Simulation summary

At the HSE06 hybrid DFT level, Al on Hf's site next to interstitial F in monoclinic HfO2 (P21/c) (charge -1, spin 1/2, about C1 symmetry, nucleus: O with 1 O at 2.07 Å and 3 Hf at 2.08 to 2.16 Å, 2.07 Å from the atom with the most spin) (remark: this charge is never the stable one) shows a PAW-sphere p spin population of the atom of 0.309 electrons.

According to unimolecular rate theory on PBE0-D3(BJ), gaseous WOCl3 (10 Pa diluted in 100 Pa N2) (remark: the same calculation in ωB97M-V missed its lab check on main-group rates; a ground state's spin is unsure) has a log10 of an upper bound on the total one-step unimolecular decomposition rate in s⁻¹ at 100 °C of -34.3, a log10 of an upper bound on the total one-step unimolecular decomposition rate in s⁻¹ at 200 °C of -23.7, a log10 of an upper bound on the total one-step unimolecular decomposition rate in s⁻¹ at 300 °C of -17.0 and a log10 of an upper bound on the total one-step unimolecular decomposition rate in s⁻¹ at 400 °C of -12.4.

According to rev-vdW-DF2, the reaction Rh(C2H4)(Cp)* → Rh(C2H4)* + (Cp)* on Rh(111) (remark: this method puts whole depositions too far uphill) has a ΔE_rxn (species adsorbed separately) of -0.36 eV.

According to LAK on r²SCAN geometries, an O atom (bonded to 1 In and 2 Ga at 1.80 to 2.13 Å) in a-InGaZnO4 at a low density of 5.24 g/cm³ (pristine, quenched model 1) (remark: such values missed their lab check; a learned potential made the glass) has an electric quadrupole coupling constant C_Q of the O-17 nucleus of 4.27 MHz.